Computed values

| Compound | Space group | System | Functional | Remark | Calculated minimum direct energy gap [eV] |
|---|---|---|---|---|---|
| SnSi₁₃ | R3 | on the lattice of GeSi13 | HSE03 | - | 1.803 |
| W₃MoS₆Se₂ | Cm | -1.6% uniaxial strain along [001] | PBE+D3(BJ) | - | 1.330 |
| Sn₂BiLiO₆ | R3 | at 8 GPa | HSE06@PBE | - | 3.919 |
| InGa2AlAs4 | Pm | +2.4% uniaxial strain along [010] | DFT-PBE | - | 0.470 |
| Ga3AlSb4 | P3m1 | - | PBE+D3(BJ) | doubtful: the gap is so narrow that the bands may be crossed or inverted | 0.118 |
| 1T-PtS₂ | - | - | rSCAN | - | 1.011 |
| ZrSi5C6 | P3m1 | - | DFT-HSE06 | - | 1.304 |
| ordered Hg₀.₅Zn₀.₅S | P3m1 | - | TPSS | doubtful: the gap is so narrow that the bands may be crossed or inverted | 0.087 |
| YAlN2 | P-4m2 | - | DFT (LDA) | - | 2.102 |
| Sc2InGaO6 | R3 | +1.5% shear strain between [0001] and [11-20] | optB86b-vdW | - | 3.959 |
| GeSi₁₁ | P4̄m2 | +2.4% biaxial strain in the (001) plane | DFT (LDA) | doubtful: the gap is so narrow that the bands may be crossed or inverted | 0.204 |
| ZrHfSSe₃ | P3m1 | - | DFT-PBE | - | 0.938 |
| ordered Si₀.₅Ge₀.₅ | R3m | - | DFT-r2SCAN | - | 0.707 |
| NbTaSc₂O₈ | P2 | +2.4% uniaxial strain along [100], other dimensions held | DFT-HSE06 | - | 5.127 |
| Si3GeO8 | R-3 | - | mBJ | - | 4.347 |
| Ca₅As₃H | P6₃/mcm | +2% biaxial strain in the (0001) plane, other dimensions held | B3LYP | - | 1.560 |